Computed values

compound  case  theory  remark  standard ΔG at 25 °C [kJ mol⁻¹]
aqueous conversion of [Ce(C6H5O7)(OH)(H2O)4] (square antiprismatic, singlet, ligand bound by 1 alcohol O and 2 carboxyl O, protonated at carboxyl O) to [Ce(C6H5O7)(OH)(H2O)2] (octahedral, singlet, ligand bound by 1 alcohol O and 2 carboxyl O, protonated at carboxyl O)  balanced by liquid water; ligand, in any protonation state: citrate  ωB97M-V/SMD//B3LYP-D4 with no outer waters  not checked against measurements  7.9
aqueous conversion of [Sn(C2H6O7P2)(OH)(H2O)]⁻ (seesaw, singlet, ligand bound by 2 phosphoryl O, protonated at alcohol O and phosphoryl O ×2) to [Sn(C2H6O7P2)(OH)]⁻ (trigonal pyramidal, singlet, ligand bound by 2 phosphoryl O, protonated at alcohol O and phosphoryl O ×2)  balanced by liquid water; ligand, in any protonation state: 1-hydroxyethane-1,1-diphosphonate  ωB97M-V/SMD//B3LYP-D4 with 12 explicit outer waters and a learned potential's vibrations  not checked against measurements; unsure by about 10 kJ/mol  5.0